crystal, case, theory, remark, initial-state O 1s binding-energy shift (relative to its element's mean in the defect-free film) [eV], initial-state O 1s binding-energy shift (relative to the same atom without the defect) [eV]
Ga-Zn-O in the amorphous phase (Ga:Zn at. ratio 2:1), "O atom (bonded to 1 Ga and 2 Zn; 2.96 Å from the defect) at interstitial H (charge -1; as a hydroxyl; nearest metals Ga at 2.4 Å, Zn at 2.5 Å, Zn at 2.6 Å, Zn at 2.6 Å and Ga at 2.7 Å)", DFT-r2SCAN, "not checked against measurements; a learned potential made the glass; metals trap two of the electrons; includes a lasting rearrangement of the glass; without the cell's charged background, about 0.2 eV higher per unit of positive charge; with the core hole its sign may differ", -0.54, 0.08
In-Zn-O in the amorphous phase (In:Zn at. ratio 1:2), "O atom (bonded to 1 In and 3 Zn; 3.19 Å from the defect) at an O vacancy holding one H (charge -1; as H on metal; the missing O was bonded to 2 In and 2 Zn; nearest metals Zn at 1.9 Å, In at 2.1 Å, In at 2.3 Å, Zn at 2.7 Å and Zn at 3.2 Å)", DFT-r2SCAN, "not checked against measurements; a learned potential made the glass; it may ionize in a larger cell; metals trap two of the electrons, and in HSE06 such forms are almost never as stable as charge +1; without the cell's charged background, about 0.2 eV higher per unit of positive charge; with the core hole its sign may differ", 0.09, 0.17
a-InGaZnO4 model prepared by cooling at 3 K/ps, "O atom (bonded to 2 In and 1 Ga; 3.28 Å from the defect) at interstitial H (charge -1; as a hydroxyl; nearest metals Ga at 2.3 Å, Zn at 2.4 Å, Zn at 2.5 Å, Zn at 2.6 Å and In at 2.6 Å)", DFT-r2SCAN, "not checked against measurements; a learned potential made the glass; it may ionize in a larger cell; metals trap two of the electrons, and in HSE06 such forms are almost never as stable as charge +1; without the cell's charged background, about 0.2 eV higher per unit of positive charge; with the core hole its sign may differ", -0.04, 0.18
amorphous phase of In-Ga-Zn-O with 3:1:1 cation stoichiometry, "O atom (bonded to 1 In and 2 Zn; 3.18 Å from the defect) at an O vacancy holding two H (charge 0; as two H on metals; the missing O was bonded to 2 In and 1 Ga; nearest metals In at 1.8 Å, Ga at 2.0 Å, In at 2.9 Å, Zn at 3.1 Å and In at 3.3 Å)", DFT-r2SCAN, not checked against measurements; a learned potential made the glass; includes a lasting rearrangement of the glass; with the core hole its sign may differ, -0.49, 0.12